Calculated properties

crystal; space group; system; theory; remark; result
beta-silicon nitride; -; Ti_Si-V_N complex, charge -2, spin 1/2, on the N site with 3 Si at a mean 1.74 Å, about Cs symmetry, nucleus: N with 2 Si at 1.67 Å and 1 Ti at 2.01 Å, 2.01 Å from the atom with the most spin, mean of 2 alike; DFT-HSE06; -; "isotropic hyperfine parameter A_iso of ¹⁴N -2.95 MHz; dipolar hyperfine coupling T of ¹⁴N (A∥ = A_iso + 2T) -0.36 MHz; C_Q(¹⁴N) 1.33 MHz; EFG asymmetry parameter η 0.80; N↑ − N↓ in the atom's Voronoi cell 0.008 electrons; s-projected spin magnetization within the atom's PAW sphere -0.001 electrons"
wurtzite gallium nitride; P63mc, hexagonal; Mn_Ga center, charge -1, spin 5/2, about C3v symmetry, nucleus: N with 3 Ga at 1.90 to 1.91 Å and 1 Mn at 2.07 Å, 2.07 Å from the atom with the most spin, mean of 3 alike; DFT-HSE06; -; "isotropic hyperfine parameter A_iso of ¹⁴N 1.07 MHz; dipolar hyperfine coupling T of ¹⁴N (A∥ = A_iso + 2T) 0.32 MHz; C_Q(¹⁴N) -1.55 MHz; EFG asymmetry parameter η 0.08; N↑ − N↓ in the atom's Voronoi cell 0.064 electrons; s-projected spin magnetization within the atom's PAW sphere 0.002 electrons"
sinoite (disilicon dinitride oxide); -; C_N-V_O complex, charge 0, spin 1/2, about C1 symmetry, nucleus: N with 3 Si at 1.72 to 1.73 Å, 2.8 Å from the atom with the most spin; PBEsol on HSE06 geometries; -; "isotropic hyperfine parameter A_iso of ¹⁴N 7.26 MHz; dipolar hyperfine coupling T of ¹⁴N (A∥ = A_iso + 2T) 2.30 MHz; C_Q(¹⁴N) -1.90 MHz; N↑ − N↓ in the atom's Voronoi cell 0.045 electrons"
wurtzite aluminum nitride; -; Mg_Al center, charge 0, spin 1/2, about C3v symmetry, nucleus: N with 3 Al at 1.91 Å and 1 Mg at 2.25 Å, with the most spin; r2SCAN on HSE06 geometries; in a test radical the isotropic part was over 25% off the all-electron value; "isotropic hyperfine parameter A_iso of ¹⁴N 30.7 MHz; dipolar hyperfine coupling T of ¹⁴N (A∥ = A_iso + 2T) 26.6 MHz"
h-boron nitride; P63/mmc, hexagonal; V_N-H_i complex, at the measured lattice, charge +1, spin 1/2, about Cs symmetry, nucleus: N with 3 B at 1.42 to 1.45 Å, 3.04 Å from the atom with the most spin, mean of 2 alike; r2SCAN on HSE06 geometries; "this charge is never the stable one; in a test radical the isotropic part was over 25% off the all-electron value"; "isotropic hyperfine parameter A_iso of ¹⁴N 3.11 MHz; dipolar hyperfine coupling T of ¹⁴N (A∥ = A_iso + 2T) 1.07 MHz"